* Hf4Sn2Bi3Sb3 (Fmm2, No. 42): DFT-PBEsol longitudinal sound speed in the polycrystalline material 3.634 km s⁻¹, vt (polycrystal) 1.946 km s⁻¹, ΘD (elastic) 223.5 K